With r²SCAN, we obtain for Zr₂S₃ (010) (C2/m) (10.7 Å film) a surface energy per unit area of 0.8 J/m2.

Calculations on MgSc₂MnO₆ (R3̄) with DSH yield a calculated widest DOS gap near the Fermi level E_F of 4.635 eV, a calculated E_LUMO − E_HOMO of 4.635 eV and a largest on-site spin moment of 2.954 μ_B.

With r2SCAN+SOC, we obtain for Cu3Au-type NbIr₃ (311) (7.0 Å film) (remark: doubtful: it includes the strain energy of another functional's geometry) a surface energy per unit area of 3.4 J/m2.

Calculations on InGa₃Al₆As₆Sb₄ (C2) with PET-OMat-S+D3(BJ) (machine-learned potential) yield a longitudinal sound velocity v_l (polycrystalline) of 4.734 km s⁻¹, a transverse sound velocity v_t of the polycrystalline aggregate of 2.630 km s⁻¹ and a Debye temperature from elastic wave velocities of 295.0 K.

With r²SCAN, we obtain for MgZn₅SSe₅ (Pm) a directionally averaged hole effective mass (harmonic mean) of 0.341 m₀.

With HSEsol, we obtain for the (010) surface of AgInSe2 (Pna21) (4.3 Å film) a VBM depth below vacuum of 6.2 eV.

Calculations on a neutral V_Zn center in MgCd₂ZnO₄ (P2/m) (32-atom cell) with r²SCAN yield an average outward movement of the atoms coordinating the defect site of 0.197 Å and a displacement d_max of the most displaced host atom of 0.202 Å.

Calculations on VWGe₄ (110) (C2/m) (9.1 Å film) with r²SCAN yield a calculated electronic band gap of 0.0 eV.

Calculations on SrRuFeO₆ (112̄0) (P312) (5.0 Å film) with HSE06 yield a surface energy per unit area of 0.3 J/m2.

Calculations on a Pd_Cu center (site 1 of 4) in PtAg₃Cu₄ (Pmm2) (25% Pd) with WC yield a density of states N(E) averaged over approximately E_F ± 0.4 eV of 0.396 states/eV per atom.

Calculations on an Ag_Cu center in Mg₅CuO₆ (C2/m) (1 in 4) with r2SCAN+rVV10 yield a largest on-site spin moment of 0.675 μ_B.

Calculations on a P_Sb center in Zr₅Sb₃As (P6₃/mcm) (1 in 12) with r²SCAN yield a ΔE_sub of -0.4 eV.

Calculations on Mo substituting for Ga in wurtzite GaN (P63mc) (1 in 18) with optB86b-vdW (remark: doubtful: the moment doesn't fit the electron count, so bands are partly filled on this k-mesh) yield a total magnetic moment per cell of 1.518 μ_B and a largest on-site spin moment of 1.094 μ_B.

Calculations on a Cu_Mg center (site 2 of 2) in Mg₆CdZnO₈ (Cmmm) (1 in 12) with M06-SX (remark: doubtful) yield a calculated widest DOS gap near the Fermi level E_F of 3.758 eV.

Calculations on Rh₃Cu (I4/mmm) with GGA-PBEsol yield an E_f of 0.1 eV atom⁻¹.

With r²SCAN, we obtain for Ti₂Ge (101) (I4/mcm) (11.7 Å film) a mean NN distance of 2.611 Å, a slab thickness d between the centres of the outermost atoms of 10.28 Å and a minimum interatomic distance of 2.559 Å.

With r²SCAN, we obtain for a neutral V_O center (site 2 of 3) in SrPbSn₂O₆ (Imm2) (30-atom cell, from the pure elements) a formation enthalpy of 4.5 eV.

With GGA-PBEsol, we obtain for CoPt₃Ni₃ (010) (Imm2) (3.6 Å film) a calculated electronic band gap of 0.0 eV.

With MACE-MPA-0+D3(BJ) (machine-learned potential), we obtain for SrZnO₂ (P3₁21) a lowest optical-branch frequency at the BZ center (negative for an imaginary mode) of 39.81 cm^-1.

With r2SCAN+SOC, we obtain for YRhAu₂ (100) (I4/mmm) (4.0 Å film) a surface energy per unit area of 1.4 J/m2.

Calculations on YTi₂Co₂ (100) (I4/mmm) (16.4 Å film) with BEEF-vdW yield a density of states N(E) averaged over approximately E_F ± 0.2 eV of 1.028 states/eV per atom.

Calculations on La₃Cu₄P₄O₂ (I4/mmm) with HSE06 yield a calculated electronic band gap of 0.0 eV.

With HISS, we obtain for P substituting for O (next to 3 Sn) in Mn2Sn3O8 (C2/m) (1 in 16) a calculated E_LUMO − E_HOMO of 2.203 eV, a total magnetic moment per cell of 19 μ_B and a largest on-site spin moment of 4.378 μ_B.

Calculations on a neutral Nᵢ center in Nb₅B₂As (Fmmm) (32-atom cell) with r²SCAN yield a density of states N(E) averaged over approximately E_F ± 0.4 eV of 0.309 states/eV per atom.

With HSE06, we obtain for Ru₃RhAl₄ (100) (I4/mmm) (10.5 Å film) a calculated electronic band gap of 0.0 eV.

With HSE06, we obtain for GeSi3 (P-4m2) a calculated electronic band gap of 1.0 eV.

Calculations on Sc₄FeRh₃ (100) (I4/mmm) (4.5 Å film) with r²SCAN yield a density of states N(E) averaged over approximately E_F ± 0.2 eV of 0.836 states/eV per atom, a degree of spin polarisation around E_F of -16.64 % and a largest on-site spin moment of 2.837 μ_B.

Calculations on N substituting for O in anti-CdI2-type Ti2O (P-3m1) (1 in 9) with PBEsol+DMFT yield a maximum dynamically screened moment of a d shell in the paramagnetic state of 0.078 μ_B and a max. instantaneous d moment of 1.579 μ_B.

Calculations on TiNbO₄ (Pmma) with r²SCAN yield a density of states N(E) averaged over approximately E_F ± 0.4 eV of 0.328 states/eV per atom, a degree of spin polarisation around E_F of 73.93 % and a largest on-site spin moment of 0.327 μ_B.

Calculations on Ca2Rh2Sb (C2/c) with GGA-PBEsol yield a density of states N(E) averaged over approximately E_F ± 0.2 eV of 0.329 states/eV per atom, a Hill shear modulus of 34.24 GPa, a Hill Young's modulus E_H of 89.89 GPa, a ν_H of 0.313, a longitudinal sound velocity v_l (polycrystalline) of 4.456 km s⁻¹ and a transverse sound velocity v_t of the polycrystalline aggregate of 2.326 km s⁻¹.

Calculations on a neutral Cᵢ center in HfNi₂Si₃ (C2/m) (48-atom cell, from the pure elements) with r²SCAN yield a formation enthalpy of 2.2 eV.

Calculations on a neutral V_Sc center (14-fold site) in Sc₂NiAl (Pmm2) (32-atom cell, from the pure elements) with r2SCAN+rVV10 yield a formation enthalpy of 2.5 eV.